DFT results

Calculations on monoclinic RuCl2Br (#9) with r²SCAN yield an electronic DOS in a window of about ±0.4 eV centered on the Fermi energy of 0.637 states/eV per atom.

Calculations on orthorhombic Ru2Ni3Al2Si3 (#38) with revTPSS yield an electronic DOS in a window of about ±0.4 eV centered on the Fermi energy of 0.304 states/eV per atom.

With HISS, we obtain for Ge at the As position in NaCl-type InAs (1 in every 16 substituted) an electronic DOS in a window of about ±0.4 eV centered on the Fermi energy of 0.431 states/eV per atom.

Calculations on Sc at the Pt position (11-fold site) in trigonal Pt2Si (#157) (1 in every 18 substituted) with HISS yield an electronic DOS in a window of about ±0.4 eV centered on the Fermi energy of 0.134 states/eV per atom.

Calculations on a neutral vacancy on the In sublattice in tetragonal RhPd2In4 (#139) (28-atom simulation cell) with GGA-PBEsol yield an electronic DOS in a window of about ±0.4 eV centered on the Fermi energy of 0.468 states/eV per atom.

Calculations on cubic Cs2TlMnCl6 (#225) with r2SCAN-L yield an electronic DOS in a window of about ±0.4 eV centered on the Fermi energy of 0.178 states/eV per atom, a spin polarisation near the Fermi level of 99.28 % and a largest on-site spin moment of 3.947 μB.

With GGA-PBEsol, we obtain for triclinic Zr8ZnN4 (#2) (remark: doubtful: it relaxed to a cell whose proportions differ from the given one's by over 8%) an electronic DOS in a window of about ±0.4 eV centered on the Fermi energy of 0.598 states/eV per atom.

Calculations on a neutral vacancy on the Pd sublattice (12-fold site) in tetragonal Pd5HgSe (#123) (28-atom simulation cell) with r2SCAN-L yield an electronic DOS in a window of about ±0.4 eV centered on the Fermi energy of 0.418 states/eV per atom.